DFT results

monoclinic LiMnCO7S (P21, monoclinic) by r²SCAN+U shifted to the HSE06 gap => refractive index along the b axis at 589 nm 1.53, refractive index (589 nm, nearly ⊥ bc plane) 1.67, n (λ = 589 nm, E at 5° to c) 1.88
Na2ReCl6 (R-3) by r²SCAN+rVV10 shifted to the HSE06 gap => refractive index for 589 nm light polarised normal to the c axis 1.91, refractive index for 589 nm light polarised parallel to the c-axis 1.90
monoclinic HgGe2Br4 (Cm, monoclinic) by r²SCAN+rVV10 shifted to the HSE06 gap => n (λ = 589 nm, E at 58° to c) 2.39, RI at 589 nm (vibration direction 32° from a) 2.75, refractive index along the b axis at 589 nm 3.27
tetragonal InCuSr2O3S (P4/nmm, tetragonal) by r²SCAN shifted to the HSE06 gap => refractive index for 589 nm light polarised normal to the c axis 2.32, refractive index for 589 nm light polarised parallel to the c-axis 2.26
rhombohedral SnZnSbAs (R3m, rhombohedral) by r²SCAN+rVV10 shifted to the HSE06 gap => refractive index for 589 nm light polarised normal to the c axis 3.77, refractive index for 589 nm light polarised parallel to the c-axis 4.81
trigonal Rb2CsSb2Br9 (P-3m1, trigonal) by r²SCAN+rVV10 shifted to the HSE06 gap => refractive index for 589 nm light polarised normal to the c axis 2.44, refractive index for 589 nm light polarised parallel to the c-axis 2.47
tetragonal AlCdBO4 (I-4, tetragonal) by r²SCAN shifted to the HSE06 gap => refractive index for 589 nm light polarised normal to the c axis 1.73, refractive index for 589 nm light polarised parallel to the c-axis 1.72
Y2ZnRhO6 (P21/c) by r²SCAN shifted to the HSE06 gap => refractive index along the b axis at 589 nm 1.29, RI at 589 nm (vibration direction 49° from a) 1.64, n (λ = 589 nm, E at 14° to c) 2.83
CsRbCaBr4 (I4mm) by r²SCAN+rVV10 shifted to the HSE06 gap => refractive index for 589 nm light polarised normal to the c axis 1.69, refractive index for 589 nm light polarised parallel to the c-axis 1.70
orthorhombic CrLi5Br4Cl4 (Cmmm, orthorhombic) by r²SCAN+U shifted to the HSE06 gap => index of refraction for a-polarized light (589 nm) 1.94, refractive index along the b axis at 589 nm 1.86, refractive index for 589 nm light polarised parallel to the c-axis 1.93
monoclinic CuS2Cl (P21/c, monoclinic) by r²SCAN+rVV10 shifted to the HSE06 gap => refractive index along c* at a wavelength of 589 nm 2.59, refractive index along the b axis at 589 nm 3.49, index of refraction for a-polarized light (589 nm) 4.61
orthorhombic CaBa2Te3 (Fddd, orthorhombic) by r²SCAN+rVV10 shifted to the HSE06 gap => index of refraction for a-polarized light (589 nm) 2.60, refractive index along the b axis at 589 nm 2.59, refractive index for 589 nm light polarised parallel to the c-axis 2.59
tetragonal LiSr2C3H (P4/mbm, tetragonal) by r²SCAN shifted to the HSE06 gap => refractive index for 589 nm light polarised normal to the c axis 2.93, refractive index for 589 nm light polarised parallel to the c-axis 2.51
trigonal CaBa2Po3 (P-3m1, trigonal) by r²SCAN+rVV10 shifted to the HSE06 gap => refractive index for 589 nm light polarised normal to the c axis 2.92, refractive index for 589 nm light polarised parallel to the c-axis 2.97
monoclinic ErTbRb2Se4 (P2/m, monoclinic) by r²SCAN+rVV10 shifted to the HSE06 gap => refractive index along c* at a wavelength of 589 nm 2.32, refractive index along the b axis at 589 nm 2.46, index of refraction for a-polarized light (589 nm) 2.46
triclinic C16H24N2NiO10S2 (P-1, triclinic) by r²SCAN+rVV10 shifted to the HSE06 gap => index of refraction at 39° to the b-axis for a wavelength of 589 nm 1.54, n (λ = 589 nm, E at 37° to c) 1.89, RI at 589 nm (vibration direction 51° from a) 1.99